First-principles data

Formula, Symmetry, System, Method, Remark, Result
4H-silicon carbide, -, "complex formed by a beryllium substitutional on silicon and a beryllium substitutional on silicon (BeSi–BeSi), ground-state structure at each charge state q", HSEsol, not checked against measurements, "min eig(Pij), elastic dipole tensor, q = -1, EF − E_VBM = 0 (positive for expansion) -6.1 eV; elastic dipole P_mid (intermediate eigenvalue, positive for outward expansion of the crystal), charge -1, EF = VBM -2.0 eV; highest elastic dipole principal value for the defect with charge -1, Fermi level at the top of the valence band (expansion positive) 5.9 eV"
face-centered cubic platinum, -, "complex formed by a silver substitutional and a platinum vacancy (AgPt–VPt), minimum-energy geometry along the jump path", RPBE, a rival form or path lies close; the same calculation in PBEsol missed its lab check, "algebraically smallest eigenvalue of Pij, the elastic dipole tensor (positive if the crystal expands) -7.8 eV; intermediate principal elastic dipole component (sign convention: positive = expansive) -6.8 eV; elastic dipole tensor, max. principal value (> 0 for expansion) -6.4 eV"
α-quartz silicon dioxide, -, "complex formed by a gallium substitutional on silicon and the sodium interstitial (Ga(Si)–Na(i)), ground-state structure at each charge state q", HSE06, not checked against measurements, lowest eigenvalue of the elastic dipole tensor in charge state 0 (positive for lattice expansion) 2.3 eV; intermediate eigenvalue of the elastic dipole tensor in charge state 0 (positive for lattice expansion) 3.7 eV; largest principal value of the elastic dipole tensor in charge state 0 (positive for lattice expansion) 9.5 eV
cubic diamond (carbon), -, "complex formed by a beryllium substitutional and a sulfur substitutional (BeC–SC), ground-state structure at each charge state q", DD-r²SCAN, -, lowest eigenvalue of the elastic dipole tensor in charge state 0 (positive for lattice expansion) 24.2 eV; intermediate eigenvalue of the elastic dipole tensor in charge state 0 (positive for lattice expansion) 32.9 eV; largest principal value of the elastic dipole tensor in charge state 0 (positive for lattice expansion) 32.9 eV
zinc-blende gallium(III) arsenide, -, "rhodium substitutional on gallium (RhGa), ground-state structure at each charge state q", r2SCAN, -, "min eig(Pij), elastic dipole tensor, q = +1, EF − E_VBM = 0 (positive for expansion) -3.5 eV; elastic dipole P_mid (intermediate eigenvalue, positive for outward expansion of the crystal), charge +1, EF = VBM -2.7 eV; highest elastic dipole principal value for the defect with charge +1, Fermi level at the top of the valence band (expansion positive) 3.3 eV"
rhombohedral perovskite lanthanum aluminum oxide, -, "complex formed by a magnesium substitutional on aluminum and a silicon substitutional on aluminum (MgAl–SiAl), ground-state structure at each charge state q", HSEsol, "rough, as the host's stress is far from linear; not checked against measurements", lowest eigenvalue of the elastic dipole tensor in charge state 0 (positive for lattice expansion) 1.9 eV; intermediate eigenvalue of the elastic dipole tensor in charge state 0 (positive for lattice expansion) 2.3 eV; largest principal value of the elastic dipole tensor in charge state 0 (positive for lattice expansion) 3.4 eV
cubic boron arsenide, F-43m, "titanium interstitial (Ti(i)), minimum-energy geometry along the jump path", HSE06, not checked against measurements, lowest eigenvalue of the elastic dipole tensor in charge state 0 (positive for lattice expansion) 12.2 eV; intermediate eigenvalue of the elastic dipole tensor in charge state 0 (positive for lattice expansion) 15.2 eV; largest principal value of the elastic dipole tensor in charge state 0 (positive for lattice expansion) 15.2 eV
CaF2 (calcium fluoride), Fm-3m, "complex formed by an oxygen substitutional on fluorine and an oxygen substitutional on fluorine (OF–OF), ground-state structure at each charge state q", DD-r²SCAN, the supercell may bias an open shell's anisotropy; not checked against measurements, "min eig(Pij), elastic dipole tensor, q = +2, EF − E_VBM = 0 (positive for expansion) 5.8 eV; elastic dipole P_mid (intermediate eigenvalue, positive for outward expansion of the crystal), charge +2, EF = VBM 8.9 eV; highest elastic dipole principal value for the defect with charge +2, Fermi level at the top of the valence band (expansion positive) 12.4 eV"
baddeleyite (zirconium oxide), -, "complex formed by a titanium substitutional on zirconium and the oxygen vacancy (TiZr–VO), ground-state structure at each charge state q", DD-r²SCAN, not checked against measurements, "min eig(Pij), elastic dipole tensor, q = +2, EF − E_VBM = 0 (positive for expansion) -15.2 eV; elastic dipole P_mid (intermediate eigenvalue, positive for outward expansion of the crystal), charge +2, EF = VBM -5.3 eV; highest elastic dipole principal value for the defect with charge +2, Fermi level at the top of the valence band (expansion positive) -1.4 eV"
bixbyite In2O3, Ia-3, "Ga on In's site next to Ga on In's site, in its lowest form at each charge", DD-r²SCAN, the pair may not be bound; not checked against measurements, lowest eigenvalue of the elastic dipole tensor in charge state 0 (positive for lattice expansion) -20.4 eV; intermediate eigenvalue of the elastic dipole tensor in charge state 0 (positive for lattice expansion) -19.8 eV; largest principal value of the elastic dipole tensor in charge state 0 (positive for lattice expansion) -16.1 eV
wurtzite GaN, P63mc, "In on Ga's site next to a vacancy of N, in its lowest form at each charge", HSE06, not checked against measurements, lowest eigenvalue of the elastic dipole tensor in charge state 0 (positive for lattice expansion) 1.4 eV; intermediate eigenvalue of the elastic dipole tensor in charge state 0 (positive for lattice expansion) 1.8 eV; largest principal value of the elastic dipole tensor in charge state 0 (positive for lattice expansion) 13.1 eV
W, Im-3m, "Au on W's site next to a vacancy of W, in the lowest form on its migration path", RPBE, the same calculation in PBEsol missed its lab check, "algebraically smallest eigenvalue of Pij, the elastic dipole tensor (positive if the crystal expands) -11.3 eV; intermediate principal elastic dipole component (sign convention: positive = expansive) -6.8 eV; elastic dipole tensor, max. principal value (> 0 for expansion) -6.8 eV"